First-principles data

* Zr2PtPdGa2 (P-6m2): PBEsol lowest optical phonon frequency at Γ (imaginary shown as negative) 74.11 cm^-1
* AuAgCl4 (C2/m): PET-MAD-S 1.6+D3(BJ) (machine-learned potential) lowest optical phonon frequency at Γ (imaginary shown as negative) -28.68 cm^-1
* Sc6As3Sb2Bi (C2/m): SevenNet-0 (machine-learned potential) lowest optical phonon frequency at Γ (imaginary shown as negative) 28.78 cm^-1
* CuNiCoTi (Pmmm): HSE06 lowest optical phonon frequency at Γ (imaginary shown as negative) 173.6 cm^-1
* AlB2-type VB2 (P6/mmm), -2.4% biaxial strain in the (0001) plane: WC lowest optical phonon frequency at Γ (imaginary shown as negative) 497.9 cm^-1
* GaPdLaSi (Cmcm): HSE06 lowest optical phonon frequency at Γ (imaginary shown as negative) 72.49 cm^-1
* RbKCs2S6 (Cm): PET-OMAD-S (machine-learned potential) lowest optical phonon frequency at Γ (imaginary shown as negative) 42.80 cm^-1
* Al3Rh4Sc (Pmmm): PET-OMat-S (machine-learned potential) lowest optical phonon frequency at Γ (imaginary shown as negative) 105.7 cm^-1
* HgZn4S2Se3 (R3m): PBEsol lowest optical phonon frequency at Γ (imaginary shown as negative) 25.25 cm^-1
* TiMo4Ge3 (I4/mmm): PBEsol lowest optical phonon frequency at Γ (imaginary shown as negative) 85.72 cm^-1
* Zn2STe (R3m): PET-OMAD-S (machine-learned potential) lowest optical phonon frequency at Γ (imaginary shown as negative) 49.59 cm^-1
* Fe2Al (P-3m1): HSE06 lowest optical phonon frequency at Γ (imaginary shown as negative) 155.1 cm^-1
* CuAgTeO4 (I-4): MACE-MPA-0 (machine-learned potential) (remark: doubtful: it relaxed to a cell whose proportions differ from the given one's by over 8%) lowest optical phonon frequency at Γ (imaginary shown as negative) -29.29 cm^-1
* CoFeAs (F-43m): PET-OMat-S (machine-learned potential) lowest optical phonon frequency at Γ (imaginary shown as negative) 216.0 cm^-1
* C18H10F3NO6S4 (P-1), at 2 GPa: PET-OMat-S+D3(BJ) (machine-learned potential) lowest optical phonon frequency at Γ (imaginary shown as negative) 39.97 cm^-1
* Zn3Hg2Se4Te (Imm2): MACE-MPA-0 (machine-learned potential) lowest optical phonon frequency at Γ (imaginary shown as negative) 11.13 cm^-1
* AuMgBa (P4/nmm): PBEsol lowest optical phonon frequency at Γ (imaginary shown as negative) 48.82 cm^-1
* rhombohedral KNbO3 (R3m), -2% biaxial strain in the (10-10) plane: PBEsol lowest optical phonon frequency at Γ (imaginary shown as negative) 114.1 cm^-1, mean high-frequency relative permittivity 5.648, orientationally averaged refractive index in the long-wavelength limit 2.377; vs measured: unstrained KNbO3 (Amm2): electronic permittivity 4.69, refractive index 2.21 (single crystal)
* Pd8W (I4/mmm): MACE-MPA-0 (machine-learned potential) lowest optical phonon frequency at Γ (imaginary shown as negative) 83.18 cm^-1
* Ga2Sc3In2P7 (I4mm): MACE-MPA-0 (machine-learned potential) lowest optical phonon frequency at Γ (imaginary shown as negative) -49.52 cm^-1
* In2PdAu2Ag (P3m1): MACE-MPA-0 (machine-learned potential) lowest optical phonon frequency at Γ (imaginary shown as negative) 43.18 cm^-1
* IrHfSi5 (P4/mmm): PBEsol lowest optical phonon frequency at Γ (imaginary shown as negative) -151.4 cm^-1
* NiBa4 (Pm-3m): MACE-MPA-0 (machine-learned potential) lowest optical phonon frequency at Γ (imaginary shown as negative) 33.20 cm^-1
* Ga3B3As4Sb2 (P3m1): PET-OMAD-S (machine-learned potential) lowest optical phonon frequency at Γ (imaginary shown as negative) 40.45 cm^-1
* SiSn (F-43m), (111) biaxial strain, ε = +0.75%: PET-OMat-S (machine-learned potential) lowest optical phonon frequency at Γ (imaginary shown as negative) 330.7 cm^-1
* NiRb2Br5 (I4mm): PET-OMat-S (machine-learned potential) lowest optical phonon frequency at Γ (imaginary shown as negative) 26.72 cm^-1
* VCu3 (P63/mmc): HSE06 (remark: not the ground state) lowest optical phonon frequency at Γ (imaginary shown as negative) 90.13 cm^-1
* hexagonal ZnTe (P63mc): PET-MAD-S 1.6+D3(BJ) (machine-learned potential) lowest optical phonon frequency at Γ (imaginary shown as negative) 45.16 cm^-1
* half-Heusler CuMgSb, (001) biaxial strain, ε = +1.5%: PET-OMat-S (machine-learned potential) lowest optical phonon frequency at Γ (imaginary shown as negative) 145.3 cm^-1
* Mo3CoNi2Si3 (P3m1): MACE-MPA-0 (machine-learned potential) lowest optical phonon frequency at Γ (imaginary shown as negative) 55.49 cm^-1
* Y5NiTe4 (I4/m): HSE06 lowest optical phonon frequency at Γ (imaginary shown as negative) -112.0 cm^-1
* Rh2SrSiGe (P4/nmm): PBEsol lowest optical phonon frequency at Γ (imaginary shown as negative) 77.47 cm^-1